First-principles data

Y<sub>3</sub>RhIn<sub>2</sub>Al<sub>3</sub> (space group P-62m, no. 189) / PET-MAD-S 1.6 (machine-learned potential) / volume: 21.8 Å³/atom
HfZrS6 (space group Pm) / r2SCAN+D3(BJ) / volume: 20.5 Å³/atom
HfMoGe (space group Pnma, no. 62) / PBEsol / volume: 16.8 Å³/atom
Ba<sub>2</sub>CuAg<sub>3</sub>O<sub>4</sub> (space group C2/m, no. 12) / r2SCAN / volume: 18.0 Å³/atom
Pt3Al2 (space group P63/mmc) / r2SCAN / volume: 16.5 Å³/atom
Ba<sub>2</sub>YOsO<sub>6</sub> (space group Fm-3m, no. 225) / MACE-MPA-0 (machine-learned potential) (remark: not the ground state) / volume: 15.2 Å³/atom
TiSn<sub>2</sub>S<sub>6</sub> (space group R-3, no. 148) / HSE06+D3 / volume: 22.4 Å³/atom
Mg<sub>2</sub>La<sub>3</sub>In (space group P4/mmm, no. 123) / r2SCAN / volume: 31.4 Å³/atom
ordered Mg<sub>0.25</sub>Zn<sub>0.5</sub>Hg<sub>0.25</sub>S<sub>0.25</sub>Te<sub>0.75</sub> (space group Amm2, no. 38) / PBEsol+D3 / volume: 28.1 Å³/atom
ordered Fe<sub>3</sub>Al<sub>0.5</sub>In<sub>1.5</sub>Si<sub>3</sub> (space group P1, no. 1) / SevenNet-0 (machine-learned potential) / volume: 13.6 Å³/atom
W<sub>2</sub>Ru<sub>2</sub>Cu<sub>3</sub>Ni (space group Fmmm, no. 69) / HSEsol / volume: 12.7 Å³/atom
PdAuIn (space group R-3m, no. 166) / SevenNet-0 (machine-learned potential) / volume: 20.4 Å³/atom
MgPbSSe (space group P-6m2, no. 187) / PBEsol / volume: 23.0 Å³/atom
ScMnPt<sub>2</sub> (space group I4/mmm, no. 139) / r2SCAN / volume: 16.1 Å³/atom
CdGdPd<sub>2</sub> (space group Fm-3m, no. 225) / PBEsol / volume: 18.9 Å³/atom
Fe2PtCoNi5 (space group Cm) / PBEsol / volume: 11.2 Å³/atom